{"formula": "germanium-I", "case": "substitutional Al (AlGe)", "xc": "HSE06", "remark": "this method missed its lab check", "maximum stable charge state [e]": 0.00, "lowest value of q among the stable charge states [e]": -1}
{"formula": "cuprite dicopper oxide", "case": "substitutional In impurity at the Cu site (InCu)", "xc": "HSE06", "remark": "a further charge may be stable", "maximum stable charge state [e]": 1, "lowest value of q among the stable charge states [e]": 0.00}
{"formula": "zinc blende indium(III) arsenide", "sg": "F-43m", "case": "substitutional W impurity at the In site (WIn)", "xc": "DD-RSH-CAM", "remark": "a further charge may be stable; this method missed its lab check", "maximum stable charge state [e]": 1, "lowest value of q among the stable charge states [e]": 0.00}
{"formula": "C-type scandium(III) oxide", "case": "substitutional W impurity at the Sc site (WSc), substitutional site 8a, coordination number 6 with O ligands, mean bond length at the site 2.12 Å", "xc": "r²SCAN with HSE06 band edges", "maximum stable charge state [e]": 3, "lowest value of q among the stable charge states [e]": -1}
{"formula": "rutile MgF2", "sg": "P42/mnm", "case": "Ge on Mg's site", "xc": "r²SCAN with HSE06 band edges", "maximum stable charge state [e]": 2, "lowest value of q among the stable charge states [e]": -1}
{"formula": "anatase titania", "sg": "I41/amd", "case": "Ar interstitial (Ar(i))", "xc": "DD-RSH-CAM", "remark": "the carriers may be the host's own; a lower state may be missing; the guest may have taken a host atom's site; this method missed its lab check", "maximum stable charge state [e]": 2}
{"formula": "InAl7N8", "sg": "Cm", "case": "substitutional O impurity at the N site (ON), ordered alloy, 4b site with 3 Al and 1 In nearest neighbors at an average distance of 1.92 Å", "xc": "r²SCAN with HSE06 band edges", "remark": "a further charge may be stable; this method missed its lab check", "maximum stable charge state [e]": 1, "lowest value of q among the stable charge states [e]": 0.00}
{"formula": "B1 magnesia", "case": "substitutional Y impurity at the Mg site (YMg)", "xc": "r²SCAN with HSE06 band edges", "remark": "a further charge may be stable; this method missed its lab check", "maximum stable charge state [e]": 1, "lowest value of q among the stable charge states [e]": 0.00}
{"formula": "wurtzite CdS", "sg": "P63mc", "case": "Mo on Cd's site", "xc": "HSE06", "maximum stable charge state [e]": 2, "lowest value of q among the stable charge states [e]": 0.00}
{"formula": "HZO", "sg": "Cmmm", "case": "N interstitial (N(i))", "xc": "r²SCAN with HSE06 band edges", "remark": "a lower state may be missing; a further charge may be stable", "maximum stable charge state [e]": 3, "lowest value of q among the stable charge states [e]": -3}
{"formula": "cristobalite-like germanium diselenide", "sg": "I-42d", "case": "substitutional P impurity at the Se site (PSe)", "xc": "HSE06", "remark": "not checked against measurements", "maximum stable charge state [e]": 1, "lowest value of q among the stable charge states [e]": -1}
{"formula": "2H-tungsten diselenide", "case": "substitutional Cr impurity at the W site (CrW)", "xc": "DD-RSH-CAM", "remark": "this method missed its lab check", "maximum stable charge state [e]": 0.00}